Calculated properties

| Compound | Symmetry | Functional | Remark | Result |
|---|---|---|---|---|
| Ga4AlB3P8 | Pmm2 | PET-OMat-S (machine-learned potential) | without LO-TO splitting | ω_max(Γ) 656 cm⁻¹ |
| TaRuGe | P-6m2 | r2SCAN | - | elastic tensor component C13 105.3 GPa; elastic tensor component C33 421.1 GPa; elastic tensor component C44 67.04 GPa; Poisson's ratio ν_H in the Hill approximation 0.327; polycrystalline longitudinal sound velocity 5.289 km s⁻¹; shear sound speed (polycrystalline) 2.680 km s⁻¹ |
| InHBrI | P3m1 | r²SCAN+D3(BJ) | - | average DOS within approximately ±0.4 eV of the Fermi level 0.250 states/eV per atom |
| TaV2MoO6 | R3 | PBEsol | doubtful: the cells may differ in a second way, such as a distortion that only some of them made, so their differences needn't come from the stated change | magnetization M 0.31 μB/atom |
| Ag3VF7 | Cm | HSE06 | - | largest local magnetic moment (spin contribution) 0.967 Bohr magnetons |
| InB3N2P2 | Pm | GFN1-xTB (tight binding) | doubtful: it relaxed to a cell whose proportions differ from the given one's by over 8% | average DOS within approximately ±0.2 eV of the Fermi level 0.257 states/eV per atom |
| HfTaC2 | R-3m | r2SCAN | - | calculated energy gap 0.00 eV |
| InAl5P6 | C222 | r2SCAN | doubtful | electron effective mass 0.34 m_0 |